Simulation summary

Formula	Symmetry	Theory	Result
CH3CeO7S	P41, No. 76	r2SCAN+U	average Bader volume of Ce 17.4 Å3; average Bader volume of H 3.1 Å3; average Bader volume of C 6.4 Å3; average Bader volume of S 3.4 Å3; average Bader volume of O 15.3 Å3
Mg5Pd	Pmma, No. 51	r2SCAN meta-GGA	partial DOS of Pd 4d states at E_F per eV and Pd atom 0.15
La9InGe3S21	R3	r2SCAN meta-GGA	average Bader volume of La 20.9 Å3; average Bader volume of In 14.9 Å3; average Bader volume of Ge 12.0 Å3; average Bader volume of S 27.9 Å3
PdAs2O6	P-31m	HSE06 hybrid DFT	calculated energy band gap 3.46 eV
YScRuRh	F-43m, No. 216	r2SCAN meta-GGA	average Bader volume of Y 13.6 Å3; average Bader volume of Sc 10.6 Å3; average Bader volume of Ru 24.0 Å3; average Bader volume of Rh 23.7 Å3
Bi3Se4	Cmmm, No. 65	r2SCAN+rVV10	DOS(E_F) 0.39 per eV per atom
Cu4Au2Al	I4/mmm, No. 139	r2SCAN meta-GGA	Cu-site V_zz 2.70 ×10²¹ V/m²; Cu quadrupolar asymmetry parameter η_Q 0.68; size of the Cu NMR quadrupolar coupling C_Q 14.4 MHz; highest nuclear quadrupole resonance frequency of copper 7.71 MHz; Al-site V_zz 0.60 ×10²¹ V/m²; Al quadrupolar asymmetry parameter η_Q 0.00
BaMgAg2Zn2	P-3m1, No. 164	r2SCAN meta-GGA	L* (CIELAB colour) 81; CIELAB a* (+ red, − green) 11; b* 5; C* (CIELAB color) 12
Fr2NiMnF6	R3m	r2SCAN+U	Ni 3d electron count per atom (filled states) 8.2; centre of gravity of the occupied Ni 3d states with respect to the top of the valence band -2.63 eV; Mn 3d electron count per atom (filled states) 5.1; centre of gravity of the occupied Mn 3d states with respect to the top of the valence band -1.63 eV; F 2p electron count per atom (filled states) 5.8; centre of gravity of the occupied F 2p states with respect to the top of the valence band -3.40 eV
CaFe4Si6	I-42m	r2SCAN meta-GGA	m_h (∥ ab) 2.3 mₑ; hole effective mass along the c axis 1.8 mₑ
KAgSbSe3	P21/m, No. 11	r2SCAN+rVV10	average interband ε₂ between 800 and 2500 nm 7.4
Sc4Mg3Ru	P4/mmm, No. 123	r2SCAN meta-GGA	imaginary part of the interband dielectric function at 3 eV 10; imaginary part of the interband dielectric function at 5 eV 7.1